Calculated properties

| Formula | System | Method | Remark | Result |
|---|---|---|---|---|
| amorphous indium zinc oxide with an atomic In:Zn ratio of 1:5 | Zn atom (neighbours O at 1.93, 1.93 and 2.02 Å; nearest metal Zn at 2.74 Å; 1.94 Å from the defect) at an O vacancy (charge +1; the missing O was bonded to 4 Zn; nearest metals Zn at 1.9 Å, Zn at 1.9 Å, Zn at 2.0 Å, Zn at 2.1 Å and Zn at 3.5 Å) | HSE06 on r2SCAN geometries | a learned potential made the glass; it may ionize in a larger cell; this form is never the stable one in HSE06 | l = 0 component of the spin population in the atom's PAW augmentation sphere 0.036 electrons; p component of the local spin magnetization in the PAW sphere 0.042 electrons; d-orbital spin population in the atom's PAW sphere 0.007 electrons |
| amorphous indium gallium oxide with an atomic In:Ga ratio of 1:2 | In atom (neighbours O at 2.04, 2.10, 2.17, 2.26, 2.37 and 2.41 Å; nearest metal Ga at 2.96 Å; 5.94 Å from the defect) at an O vacancy holding one H (charge 0; as H on metal; the missing O was bonded to 2 In and 1 Ga; nearest metals Ga at 1.8 Å, In at 2.2 Å, In at 2.3 Å, Ga at 3.0 Å and Ga at 3.4 Å) | r2SCAN meta-GGA | a learned potential made the glass; this form is never the stable one in HSE06 | l = 0 component of the spin population in the atom's PAW augmentation sphere 0.002 electrons; p component of the local spin magnetization in the PAW sphere 0.001 electrons; d-orbital spin population in the atom's PAW sphere 0.000 electrons |
| amorphous In-Ga-Zn oxide (In:Ga:Zn = 3:2:1) | In atom (neighbours O at 2.14, 2.14, 2.19, 2.19, 2.25 and 2.29 Å; nearest metal Ga at 3.20 Å; 4.66 Å from the defect) at an O vacancy (charge +1; the missing O was bonded to 1 In and 2 Ga; nearest metals Ga at 1.8 Å, Ga at 2.1 Å, In at 2.6 Å, Ga at 3.3 Å and Zn at 3.6 Å) | HSE06 on r2SCAN geometries | a learned potential made the glass; it may ionize in a larger cell; this form is never the stable one in HSE06 | l = 0 component of the spin population in the atom's PAW augmentation sphere 0.004 electrons; p component of the local spin magnetization in the PAW sphere 0.001 electrons; d-orbital spin population in the atom's PAW sphere 0.000 electrons |
| a-InGaZnO (In:Ga:Zn = 1:3:2) | O atom (neighbours Ga at 1.87 Å (which has 4 O), Ga at 1.95 Å (5 O), In at 2.25 Å (5 O); H at 2.21 Å; 2.21 Å from the defect) at interstitial H (charge 0; as H on metal; nearest metals Zn at 1.9 Å, In at 2.2 Å, Ga at 2.2 Å, Ga at 3.1 Å and Ga at 3.3 Å) | HSE06 on r2SCAN geometries | a learned potential made the glass; the structure isn't a minimum in HSE06; this form is never the stable one in HSE06 | l = 0 component of the spin population in the atom's PAW augmentation sphere 0.006 electrons; p component of the local spin magnetization in the PAW sphere 0.112 electrons |
| a-InGaZnO (In:Ga:Zn = 1:3:6) | In atom (neighbours O at 2.06, 2.10, 2.11, 2.27 and 2.27 Å; nearest metal Zn at 3.03 Å; 2.48 Å from the defect) at an O vacancy (charge +1; the missing O was bonded to 3 In and 1 Zn; nearest metals In at 2.3 Å, Zn at 2.5 Å, In at 2.5 Å, In at 2.6 Å and In at 3.0 Å) | LAK on r2SCAN geometries | a learned potential made the glass; it may ionize in a larger cell; this form is never the stable one in HSE06 | l = 0 component of the spin population in the atom's PAW augmentation sphere 0.004 electrons; p component of the local spin magnetization in the PAW sphere 0.000 electrons; d-orbital spin population in the atom's PAW sphere 0.000 electrons |
| a-InGaZnO4 model prepared by cooling at 3 K/ps | In atom (neighbours O at 2.14, 2.18, 2.19, 2.23, 2.24 and 2.35 Å; nearest metal Ga at 2.96 Å; 4.55 Å from the defect) at interstitial H (charge 0; as H on metal; nearest metals Zn at 1.8 Å, Zn at 1.9 Å, In at 2.5 Å, Ga at 2.8 Å and Zn at 3.4 Å) | HSE06 on r2SCAN geometries | a learned potential made the glass; the structure isn't a minimum in HSE06; this form is never the stable one in HSE06 | l = 0 component of the spin population in the atom's PAW augmentation sphere -0.001 electrons; p component of the local spin magnetization in the PAW sphere 0.000 electrons; d-orbital spin population in the atom's PAW sphere 0.001 electrons |
| amorphous Ga-Zn oxide (Ga:Zn = 5:1) | Zn atom (neighbours O at 1.90, 1.90 and 2.11 Å; nearest metal Ga at 2.89 Å; 2.04 Å from the defect) at an O vacancy (charge +1; the missing O was bonded to 2 Ga and 1 Zn; nearest metals Ga at 1.8 Å, Zn at 2.0 Å, Ga at 2.7 Å, Ga at 3.2 Å and Ga at 3.7 Å) | LAK on r2SCAN geometries | a learned potential made the glass; this form is never the stable one in HSE06 | l = 0 component of the spin population in the atom's PAW augmentation sphere 0.021 electrons; p component of the local spin magnetization in the PAW sphere 0.027 electrons; d-orbital spin population in the atom's PAW sphere 0.009 electrons |
| a-InGaZnO (In:Ga:Zn = 1:2:1) | In atom (neighbours O at 2.18, 2.19, 2.19, 2.22, 2.23 and 2.23 Å; nearest metal Ga at 3.12 Å; 3.92 Å from the defect) at an O vacancy holding one H (charge 0; as H on metal; the missing O was bonded to 1 In and 2 Ga; nearest metals In at 1.5 Å, Ga at 1.8 Å, Zn at 2.3 Å, Ga at 2.8 Å and Zn at 3.7 Å) | HSE06 on r2SCAN geometries | a learned potential made the glass; this form is never the stable one in HSE06 | l = 0 component of the spin population in the atom's PAW augmentation sphere -0.001 electrons; p component of the local spin magnetization in the PAW sphere -0.001 electrons; d-orbital spin population in the atom's PAW sphere 0.000 electrons |